C10H16Li4N2O10 in P-1 | r2SCAN+rVV10 | DOS effective mass md* of the conduction band: 14 m_0 | conduction-band effective DOS at room temperature: 1.3e+21 cm⁻³ | energy separation to the next conduction band: 0.08 eV | hole eff. mass: 16 m_0 | hole density-of-states effective mass: 13 m_0 | Nv at room temperature: 1.2e+21 cm⁻³
KGdGe2O6 in C2/c | DFT-r2SCAN | DOS effective mass md* of the conduction band: 0.48 m_0 | conduction-band effective DOS at room temperature: 8.4e+18 cm⁻³ | energy separation to the next conduction band of the same spin: 1.00 eV | hole eff. mass: 5.1 m_0 | hole density-of-states effective mass: 4.7 m_0 | Nv at room temperature: 2.5e+20 cm⁻³
Cs5CdNi4F15 in P63/mmc | r2SCAN+U | DOS effective mass md* of the conduction band: 15 m_0 | conduction-band effective DOS at room temperature: 1.5e+21 cm⁻³ | energy separation to the next conduction band of the same spin: 0.00 eV | hole density-of-states effective mass: 16 m_0 | Nv at room temperature: 1.7e+21 cm⁻³ | energy separation to the next valence band of the same spin: 0.00 eV
NaCu2ZrCl8 in P-1 | r2SCAN+rVV10 | DOS effective mass md* of the conduction band: 2.7 m_0 | conduction-band effective DOS at room temperature: 1.1e+20 cm⁻³ | energy separation to the next conduction band of the same spin: 2.04 eV | energy separation to the opposite-spin conduction band minimum: 2.01 eV | hole eff. mass: 7.8 m_0 | hole density-of-states effective mass: 4.4 m_0
YAgTe2 in P21/c | r2SCAN+rVV10 | DOS effective mass md* of the conduction band: 1.3 m_0 | conduction-band effective DOS at room temperature: 3.6e+19 cm⁻³ | energy separation to the next conduction band: 0.01 eV | hole eff. mass: 0.37 m_0 | hole density-of-states effective mass: 0.43 m_0 | Nv at room temperature: 7.2e+18 cm⁻³
SrMgBe2H8 in P-3 | DFT-r2SCAN | DOS effective mass md* of the conduction band: 2.2 m_0 | conduction-band effective DOS at room temperature: 8.1e+19 cm⁻³ | energy separation to the next conduction band: 1.40 eV | hole eff. mass: 1.5 m_0 | hole density-of-states effective mass: 4.7 m_0 | Nv at room temperature: 2.5e+20 cm⁻³
MgIn2O4 (magnesium indium oxide) in Cm | DFT-r2SCAN | DOS effective mass md* of the conduction band: 0.25 m_0 | conduction-band effective DOS at room temperature: 3.2e+18 cm⁻³ | energy separation to the next conduction band: 0.28 eV | hole eff. mass: 5.5 m_0 | hole density-of-states effective mass: 3.2 m_0 | Nv at room temperature: 1.4e+20 cm⁻³
KHgRuCl6 in P312 | r2SCAN+rVV10 | DOS effective mass md* of the conduction band: 4.0 m_0 | conduction-band effective DOS at room temperature: 2e+20 cm⁻³ | energy separation to the next conduction band of the same spin: 1.54 eV | hole eff. mass: 9.5 m_0 | hole density-of-states effective mass: 8.1 m_0 | Nv at room temperature: 5.8e+20 cm⁻³
LiAc2TcO6 in P21/c | DFT-r2SCAN | DOS effective mass md* of the conduction band: 4.9 m_0 | conduction-band effective DOS at room temperature: 2.7e+20 cm⁻³ | energy separation to the next conduction band of the same spin: 0.03 eV | hole eff. mass: 7.6 m_0 | hole density-of-states effective mass: 7.1 m_0 | Nv at room temperature: 4.8e+20 cm⁻³
K2(NO2)(NO3) in P1 | DFT-r2SCAN | DOS effective mass md* of the conduction band: 11 m_0 | conduction-band effective DOS at room temperature: 9.1e+20 cm⁻³ | energy separation to the next conduction band: 0.31 eV | hole eff. mass: 10 m_0 | hole density-of-states effective mass: 22 m_0 | Nv at room temperature: 2.5e+21 cm⁻³
NaCaGeO3(OH) in P21 | DFT-r2SCAN | DOS effective mass md* of the conduction band: 0.44 m_0 | conduction-band effective DOS at room temperature: 7.4e+18 cm⁻³ | energy separation to the next conduction band: 2.62 eV | hole eff. mass: 7.7 m_0 | hole density-of-states effective mass: 11 m_0 | Nv at room temperature: 9.2e+20 cm⁻³
Cs3CaSn2Br9 in P-3m1 | r2SCAN+rVV10 | DOS effective mass md* of the conduction band: 0.45 m_0 | conduction-band effective DOS at room temperature: 7.5e+18 cm⁻³ | energy separation to the next conduction band: 0.17 eV | hole eff. mass: 0.56 m_0 | hole density-of-states effective mass: 0.53 m_0 | Nv at room temperature: 9.6e+18 cm⁻³
Sn2(SO4)F2·H2O in P21/c | r2SCAN+rVV10 | DOS effective mass md* of the conduction band: 2.0 m_0 | conduction-band effective DOS at room temperature: 7.1e+19 cm⁻³ | energy separation to the next conduction band: 0.00 eV | hole eff. mass: 3.6 m_0 | hole density-of-states effective mass: 3.8 m_0 | Nv at room temperature: 1.8e+20 cm⁻³
K2Na3P3O10 in C2/c | DFT-r2SCAN | DOS effective mass md* of the conduction band: 0.56 m_0 | conduction-band effective DOS at room temperature: 1.1e+19 cm⁻³ | energy separation to the next conduction band: 0.22 eV | hole eff. mass: 3.2 m_0 | hole density-of-states effective mass: 4.5 m_0 | Nv at room temperature: 2.4e+20 cm⁻³
Cs2KAlBi2 in Ibam | r2SCAN+rVV10 | DOS effective mass md* of the conduction band: 0.13 m_0 | conduction-band effective DOS at room temperature: 1.2e+18 cm⁻³ | energy separation to the next conduction band: 0.69 eV | hole eff. mass: 1.2 m_0 | hole density-of-states effective mass: 1.7 m_0 | Nv at room temperature: 5.7e+19 cm⁻³
In2WO6 in P42/mnm | DFT-r2SCAN | DOS effective mass md* of the conduction band: 0.69 m_0 | conduction-band effective DOS at room temperature: 1.4e+19 cm⁻³ | energy separation to the next conduction band: 1.27 eV | hole eff. mass: 2.2 m_0 | hole density-of-states effective mass: 2.1 m_0 | Nv at room temperature: 7.5e+19 cm⁻³
BiPdSbO6 in P312 | DFT-r2SCAN | DOS effective mass md* of the conduction band: 0.98 m_0 | conduction-band effective DOS at room temperature: 2.4e+19 cm⁻³ | energy separation to the next conduction band: 1.10 eV | hole eff. mass: 2.3 m_0 | hole density-of-states effective mass: 6.4 m_0 | Nv at room temperature: 4.1e+20 cm⁻³
Sr3Sn2As4 in P21/c | r2SCAN+rVV10 | DOS effective mass md* of the conduction band: 1.0 m_0 | conduction-band effective DOS at room temperature: 2.6e+19 cm⁻³ | energy separation to the next conduction band: 0.00 eV | hole eff. mass: 0.73 m_0 | hole density-of-states effective mass: 0.78 m_0 | Nv at room temperature: 1.7e+19 cm⁻³
Ag2CuPdF6 in P21/c | DFT-r2SCAN | DOS effective mass md* of the conduction band: 8.4 m_0 | conduction-band effective DOS at room temperature: 6.1e+20 cm⁻³ | energy separation to the next conduction band of the same spin: 0.27 eV | hole eff. mass: 4.0 m_0 | hole density-of-states effective mass: 5.4 m_0 | Nv at room temperature: 3.2e+20 cm⁻³
TlI (thallium iodide) in Cmcm | r2SCAN+rVV10 | DOS effective mass md* of the conduction band: 0.57 m_0 | conduction-band effective DOS at room temperature: 1.1e+19 cm⁻³ | energy separation to the next conduction band: 0.31 eV | hole eff. mass: 0.53 m_0 | hole density-of-states effective mass: 1.0 m_0 | Nv at room temperature: 2.7e+19 cm⁻³
Sn3(P2O7)2 in P-1 | r2SCAN+rVV10 | DOS effective mass md* of the conduction band: 4.6 m_0 | conduction-band effective DOS at room temperature: 2.5e+20 cm⁻³ | energy separation to the next conduction band: 1.00 eV | hole eff. mass: 3.1 m_0 | hole density-of-states effective mass: 3.8 m_0 | Nv at room temperature: 1.8e+20 cm⁻³
Pb4O2SBr2 in C2/m | r2SCAN+rVV10 | DOS effective mass md* of the conduction band: 0.30 m_0 | conduction-band effective DOS at room temperature: 4.2e+18 cm⁻³ | energy separation to the next conduction band: 1.14 eV | hole eff. mass: 1.2 m_0 | hole density-of-states effective mass: 2.4 m_0 | Nv at room temperature: 9.4e+19 cm⁻³
Cs2Pa3IrO12 in C2/m | DFT-r2SCAN | DOS effective mass md* of the conduction band: 6.0 m_0 | conduction-band effective DOS at room temperature: 3.6e+20 cm⁻³ | energy separation to the next conduction band of the same spin: 0.00 eV | hole eff. mass: 11 m_0 | hole density-of-states effective mass: 5.2 m_0 | Nv at room temperature: 3e+20 cm⁻³
C20H24N2 in P-1 | r2SCAN+rVV10 | DOS effective mass md* of the conduction band: 15 m_0 | conduction-band effective DOS at room temperature: 1.4e+21 cm⁻³ | energy separation to the next conduction band: 1.58 eV | hole eff. mass: 13 m_0 | hole density-of-states effective mass: 14 m_0 | Nv at room temperature: 1.3e+21 cm⁻³